Calculated properties

According to r²SCAN+rVV10, Y2Co2Se5 (Cm) has a maximum local magnetic moment of 2.33 Bohr magnetons, a magnetization of 0.00 T and a magnetic energy difference ΔE = E_other − E_FM (lowest-energy other order) of -151 meV per magnetic atom.